Simulation summary

At the DFT-r2SCAN level, Mn diffusion along the coincident-site Rh(111)/Si3N4(0001) heterointerface (β-Si3N4) (commensurate 25:3 interface supercell, rotated 30°, Si3N4 strained 2%/2%) (remark: this method missed its lab check; an idealized interface) shows a migration barrier of the pair of substitutional Mn and a vacancy on Rh sites (along [-101]) of 2.07 eV, a migration barrier of the pair of substitutional Mn and a vacancy on Rh sites (along [1-21]) of 2.07 eV, a migration barrier of the Mn interstitial or interstitialcy (along [-101]) of 2.61 eV and a migration barrier of the Mn interstitial or interstitialcy (along [1-21]) of 2.61 eV.